Simulation summary

CoSc$_2$As (Amm2) was studied in r²SCAN, where its bulk modulus equals 111 GPa.
Within LDA, HfS$_2$Cl$_2$ (C2/m) (remark: doubtful: it includes the strain energy of another functional's geometry) is found to have an energy of formation of -1.60 eV per atom.
Within r2SCAN+rVV10, Al$_3$FeLa$_3$Si$_2$(10$\bar{1}$0) (P$\bar{6}$2m) (6.1 Å film) is found to have a work function of 2.83 eV.
Within r²SCAN, ZnMg$_4$S$_4$Se (Cm) is found to have a hole mass (harmonic mean over directions) of 0.477 m_e.
Ru$_4$MoHf$_5$ (P4/mmm) was studied in r2SCAN+D3(BJ)-ATM (remark: doubtful: it includes the strain energy of another functional's geometry), where its energy of formation equals -0.69 eV per atom.
Within mBEEF, K$_2$FrAs(1 1 0) (Fm$\bar{3}$m) (11.7 Å film) is found to have an electron affinity of 2.10 eV.
Within r²SCAN, Pd$_3$Ta(10$\bar{1}$1) (P6$_3$/mmc) (13.2 Å film) is found to have a mean distance to the nearest neighbour of 2.650 Å, a distance between the film's outermost nuclei of 12.62 Å and a shortest distance between two atoms of 2.484 Å.
Within r2SCAN+rVV10, Mo4S2Te3Se3 (Pm) is found to have a hole mass (harmonic mean over directions) of 1.141 m_e, a shear modulus (Hill average) of 34.11 GPa, a Young's modulus (Hill average) of 82.71 GPa, an energy of mixing from Mo2STe3 and Mo2SSe3 in the Pmn21 structure of 17.61 meV/atom and a Poisson's ratio (Hill average) of 0.212.
InSr$_2$Ba (P4mm) was studied in r²SCAN, where its density of states within about 0.4 eV of the Fermi level equals 0.917 states/eV per atom.
CoAs$_2$O$_6$(10$\bar{1}$1) (P$\bar{3}$1m) (9.1 Å film) was studied in HSE06 (remark: not the ground state), where its net moment equals 0.33 μB per atom.
A neutral oxygen vacancy defect in YLaO$_3$ (P$\bar{6}$m2) (30-atom cell) was studied in MS-PBEl (remark: doubtful: the moment doesn't fit the electron count, so bands are partly filled on this k-mesh), where its net spin moment of the cell equals 0.911 μB and its largest spin moment on one atom equals 0.093 μB.
NiAs-type CoSb(11$\bar{2}$0) (P6$_3$/mmc) (5.7 Å film) was studied in r²SCAN (remark: doubtful), where its theoretical band gap equals 0.00 eV.
Tl2CrF6 (P-3m1) was studied in CHGNet 0.3.0 (machine-learned potential), where its elastic constant C11 equals 19.23 GPa, its elastic constant C12 equals 31.50 GPa, its elastic constant C13 equals 9.17 GPa, its elastic constant C33 equals 34.58 GPa and its elastic constant C44 equals -3.96 GPa.
In$_4$Ag(1 0 0) (I4/m) (6.9 Å film) was studied in HSE06 (remark: doubtful), where its density of states within about 0.2 eV of the Fermi level equals 0.404 states/eV per atom.
Ag$_2$La$_2$O$_5$ (C2/m) was studied in SevenNet-0 (machine-learned potential), where its volume equals 15.6 Å³ per atom.
Within HSE06, a neutral selenium vacancy defect (6-fold site) in ZrCa$_6$Se$_8$ (Fm$\bar{3}$m) (30-atom cell) is found to have a theoretical widest gap near the Fermi level of 1.777 eV, a theoretical gap between filled and empty levels of 0.461 eV, a net spin moment of the cell of 0.000 μB and a largest spin moment on one atom of 0.000 μB.
Within LDA, Ca$_8$Sr$_4$Ba(1 0 0) (C2/m) (12.6 Å film) is found to have a work function of 1.42 eV.
Sn$_5$NiY$_3$ (P31m) was studied in sX-LDA, where its density of states within about 0.4 eV of the Fermi level equals 0.493 states/eV per atom.
Within LDA, gallium on the lead site in Pb$_4$CaS$_5$ (I4/m) (1 in 12) is found to have a substitution energy of 0.77 eV.
Within r²SCAN, zirconium on the tantalum site in Ru$_3$NbTaTi (P4mm) (1 in 4) is found to have a lattice constant a of 3.093 Å, a lattice constant c of 9.682 Å, a mean distance from the doped site to its 8 nearest neighbours of 2.725 Å and a change in volume per atom of 0.522 %.
A thin (10$\bar{1}$0)-oriented layer of SnCo$_3$Nb$_2$ (about 9 Å thick (on the ordered crystal's own axes), with Rh for the outermost Co) was studied in BEEF-vdW, where its work function equals 4.54 eV.
Within r2SCAN+SOC, CeSi$_2$ (I4$_1$/amd) is found to have a density of states within about 0.2 eV of the Fermi level of 1.598 states/eV per atom.
W$_3$B (Cmcm) was studied in r²SCAN, where its lattice constant a equals 3.126 Å, its lattice constant b equals 9.226 Å, its lattice constant c equals 7.385 Å, its density equals 17.54 g/cm³, its mean distance to the nearest neighbour equals 2.326 Å and its shortest distance between two atoms equals 2.306 Å.
Sn$_2$SbTeSe$_3$ (C2) was studied in r²SCAN, where its theoretical band gap equals 0.00 eV.